{"formula": "tetragonal TaO2", "sg": "I41/a", "xc": "rev-vdW-DF2", "energy difference E(P42/mnm) − E(this phase) [eV per atom]": 0.021}
{"formula": "clean Ru(0001) surface", "case": "C atom (bonded to 2 H and 2 C; one of 2 alike) of intact adsorbed trimethyl(pyrrolidino)silane, coverage 0.99 per nm²", "xc": "r2SCAN ΔSCF on r2SCAN+rVV10 geometries", "remark": "not checked against measurements; the hole is probably overscreened in this small cell", "core-level C 1s binding-energy shift (relative to C bonded to 2 H and 2 C in gaseous SiMe3(NC4H8), after adding the adsorbate-free surface's work function) [eV]": -0.01, "final-state (screening) part of the C 1s shift (relative to C bonded to 2 H and 2 C in gaseous SiMe3(NC4H8), after adding the adsorbate-free surface's work function) [eV]": -1.86}
{"formula": "antiparallel bilayer PtSe2 with AbC AcB stacking", "case": "under a vertical pressure of 1 GPa, sites lettered from the bottom, anions in capitals", "xc": "HSE06 on r2SCAN+rVV10 geometries", "remark": "not checked against measurements", "VB maximum position w.r.t. the vacuum above the slab (at 0.21 of the Γ→K segment) [eV]": -5.442, "fraction of the VBM state localized on layer 1 from the bottom [%]": 52, "fraction of the VBM state localized on layer 2 from the bottom [%]": 48, "CBM energy vs. the upper vacuum level (at 0.50 of Γ→M) [eV]": -4.342, "layer-projected weight of the conduction band minimum (CBM) on layer 1 from the bottom [%]": 45, "layer-projected weight of the conduction band minimum (CBM) on layer 2 from the bottom [%]": 55}
{"formula": "gaseous Mo(iPr)F5", "case": "name: pentafluoro(isopropyl)molybdenum", "xc": "PBE0-D3(BJ)//ωB97X-D3(BJ)", "remark": "not checked against measurements; DFT may falsely share the charge between the ion's pieces", "adiabatic ionization potential (cation consists of loosely bound fragments) [eV]": 7.86}